Task: estimate the HSE06 result for Ca1 Cd2 Mg1 S4 (space group Pc).
Answer: calculated minimum direct energy gap 3.34 eV and bandgap calculated with spin–orbit coupling (SOC) 3.33 eV

Q: What does HSE06 give for BaSrSi3O8 (space group P21/c)?
A: The calculated minimum direct energy gap is 6.16 eV.

Q: What does HSE06 give for B2 Mg1 O5 Rb2 (space group C2)?
A: The calculated minimum direct energy gap is 5.03 eV.

Q: What does HSE06 give for As2 Be2 Ca3 S2 (space group R-3m)?
A: The calculated minimum direct energy gap is 2.80 eV.

Task: estimate the HSE06 result for As2 Ga4 O9 (space group Pmna).
Answer: calculated minimum direct energy gap 4.19 eV and bandgap calculated with spin–orbit coupling (SOC) 4.19 eV

Q: What does r2SCAN+rVV10 give for Se2 Th1 (space group P-3m1)?
A: The calculated minimum direct energy gap is 2.89 eV.

Task: estimate the r2SCAN+U+rVV10 result for Ag2 Mn1 O6 Te1 (space group P6$_{3}$22).
Answer: calculated minimum direct energy gap 1.16 eV and bandgap calculated with spin–orbit coupling (SOC) 1.07 eV

Task: estimate the r2SCAN+U+rVV10 result for Mo1 Ni1 O9 V2 (space group C2/m).
Answer: calculated minimum direct energy gap 2.41 eV and bandgap calculated with spin–orbit coupling (SOC) 2.22 eV

Q: What does HSE06 give for Th3SbN3 (space group C2/m)?
A: The calculated minimum direct energy gap is 1.38 eV.

Task: estimate the HSE06 result for Cd1 Mg1 O6 Te1 Zn1 (space group Pna2$_{1}$).
Answer: calculated minimum direct energy gap 3.27 eV

Task: estimate the HSE06 result for Cr1 N2 Sr1 (space group P2$_{1}$/c).
Answer: calculated minimum direct energy gap 1.25 eV

Task: estimate the HSE06 result for Lu2 O4 Sr1 (space group Pnma).
Answer: calculated minimum direct energy gap 5.30 eV

Q: What does HSE06 give for Cl2 N1 P1 Si2 (space group P3)?
A: The calculated minimum direct energy gap is 3.73 eV.

Q: What does HSE06 give for Ga4 O9 Sc2 (space group P-3c1)?
A: The calculated minimum direct energy gap is 4.54 eV, the bandgap calculated with spin–orbit coupling (SOC) is 4.54 eV, the density is 5.36 g/cm^3 and the energy above the lowest-energy combination of other phases is 49 meV atom⁻¹.

Q: What does HSE06 give for O9 Ti4 V2 (space group P-3c1)?
A: The calculated minimum direct energy gap is 1.37 eV, the density is 4.69 g/cm^3 and the energy above the lowest-energy combination of other phases is 23 meV atom⁻¹.

Q: What does HSE06 give for Hf1 O4 Pb2 (space group P4$_{2}$/mbc)?
A: The calculated minimum direct energy gap is 3.42 eV, the bandgap calculated with spin–orbit coupling (SOC) is 3.24 eV, the density is 8.55 g/cm^3 and the energy above the lowest-energy combination of other phases is 6 meV atom⁻¹.

Q: What does HSE06 give for B9C2N9 (space group P-6m2)?
A: The calculated minimum direct energy gap is 0.11 eV.

Task: estimate the HSE06 result for Lu3TaO7 (space group C2221).
Answer: calculated minimum direct energy gap 5.20 eV and bandgap calculated with spin–orbit coupling (SOC) 5.00 eV

Q: What does HSE06 give for SrAu2O2 (space group I41/amd)?
A: The calculated minimum direct energy gap is 2.22 eV and the bandgap calculated with spin–orbit coupling (SOC) is 1.71 eV.

Task: estimate the HSE06 result for Ca1 Ni2 O4 (space group Fddd).
Answer: calculated minimum direct energy gap 2.71 eV, density 4.86 g/cm^3 and energy above the lowest-energy combination of other phases 94 meV atom⁻¹

Task: estimate the HSE06 result for Ba2 Se1 Te1 (space group R-3m).
Answer: calculated minimum direct energy gap 2.75 eV and bandgap calculated with spin–orbit coupling (SOC) 2.13 eV

Q: What does r2SCANh give for As2 Os3 S4 (space group P2$_{1}$/c)?
A: The calculated minimum direct energy gap is 1.06 eV, the bandgap calculated with spin–orbit coupling (SOC) is 0.73 eV, the density is 9.72 g/cm^3 and the energy above the lowest-energy combination of other phases is 91 meV atom⁻¹.

Task: estimate the HSEsol result for In31 S32 Sb1 Sn8 (space group R3).
Answer: calculated minimum direct energy gap 1.53 eV, bandgap calculated with spin–orbit coupling (SOC) 1.32 eV, density 4.93 g/cm^3 and energy above the lowest-energy combination of other phases 23 meV atom⁻¹

Task: estimate the r2SCAN result for La4 O4 Te3 Tl2 (space group I4/mmm).
Answer: calculated minimum direct energy gap 1.42 eV